Calculated properties

TiNbB2 (Amm2) by a learned potential, harmonic, on a structure that the potential relaxed and DFT didn't → wavenumber of the lowest-lying q = 0 optical phonon computed with an ML potential (negative for an unstable mode) 275 1/cm, ML-potential frequency of the top Gamma-point phonon excluding the LO shift 695 1/cm, phonon ω_min over cell-doubling q (ML potential, < 0 if imaginary) 172 1/cm, imaginary soft-mode frequency from an ML potential (most negative value, 0 if none) 0 1/cm, MLIP maximum phonon frequency 713 1/cm, average vibrational frequency calculated with a machine-learned force field 417 1/cm
La7Rh5 (C2/m, #12) by a learned potential, harmonic, on a structure that the potential relaxed and DFT didn't → wavenumber of the lowest-lying q = 0 optical phonon computed with an ML potential (negative for an unstable mode) 26 1/cm, ML-potential frequency of the top Gamma-point phonon excluding the LO shift 148 1/cm, phonon ω_min over cell-doubling q (ML potential, < 0 if imaginary) 17 1/cm, imaginary soft-mode frequency from an ML potential (most negative value, 0 if none) 0 1/cm, MLIP maximum phonon frequency 154 1/cm, average vibrational frequency calculated with a machine-learned force field 91 1/cm
Y3Se4 (Cmmm, #65) by a learned potential, harmonic, on a structure that the potential relaxed and DFT didn't → wavenumber of the lowest-lying q = 0 optical phonon computed with an ML potential (negative for an unstable mode) 79 1/cm, ML-potential frequency of the top Gamma-point phonon excluding the LO shift 225 1/cm, phonon ω_min over cell-doubling q (ML potential, < 0 if imaginary) 39 1/cm, imaginary soft-mode frequency from an ML potential (most negative value, 0 if none) 0 1/cm, MLIP maximum phonon frequency 225 1/cm, average vibrational frequency calculated with a machine-learned force field 146 1/cm
BaNbS3 (Pm-3m, #221) by a learned potential, harmonic, on a structure that the potential relaxed and DFT didn't → wavenumber of the lowest-lying q = 0 optical phonon computed with an ML potential (negative for an unstable mode) 68 1/cm, ML-potential frequency of the top Gamma-point phonon excluding the LO shift 382 1/cm, phonon ω_min over cell-doubling q (ML potential, < 0 if imaginary) -74 1/cm, imaginary soft-mode frequency from an ML potential (most negative value, 0 if none) -74 1/cm, MLIP maximum phonon frequency 481 1/cm
Gd2InSbO7 (Imma, #74) by a learned potential, harmonic, on a structure that the potential relaxed and DFT didn't → wavenumber of the lowest-lying q = 0 optical phonon computed with an ML potential (negative for an unstable mode) 51 1/cm, ML-potential frequency of the top Gamma-point phonon excluding the LO shift 808 1/cm, phonon ω_min over cell-doubling q (ML potential, < 0 if imaginary) 46 1/cm, imaginary soft-mode frequency from an ML potential (most negative value, 0 if none) 0 1/cm, MLIP maximum phonon frequency 814 1/cm, average vibrational frequency calculated with a machine-learned force field 344 1/cm